DFT results

| crystal | space group | theory | result |
|---|---|---|---|
| hexagonal NaSrI$_{3}$ | No. 174 | r2SCAN+rVV10 shifted to the HSE06 gap | refractive index at long wavelengths 1.83; electronic permittivity 3.35; refractive index at 589 nm 1.88; birefringence at long wavelengths 0.063; birefringence at 589 nm 0.072; Abbe number 24 |
| monoclinic KBiBeF$_{6}$ | No. 11 | r2SCAN shifted to the HSE06 gap + spin-orbit coupling | refractive index at long wavelengths 1.60; electronic permittivity 2.55; refractive index at 589 nm 1.62; birefringence at long wavelengths 0.019; birefringence at 589 nm 0.020; Abbe number 43 |
| monoclinic C$_{4}$H$_{16}$Cl$_{2}$N$_{2}$O$_{10}$ | No. 14 | r2SCAN+rVV10 shifted to the HSE06 gap | refractive index at long wavelengths 1.56; electronic permittivity 2.44; refractive index at 589 nm 1.57; birefringence at long wavelengths 0.016; birefringence at 589 nm 0.016; Abbe number 82 |
| Li2SrRu2O7 | I4/mmm | r2SCAN shifted to the HSE06 gap | refractive index at long wavelengths 2.82; electronic permittivity 7.95; refractive index at 589 nm 3.37; birefringence at long wavelengths 0.291; birefringence at 589 nm 0.618; onset of direct absorption at 1 per μm 2.19 eV |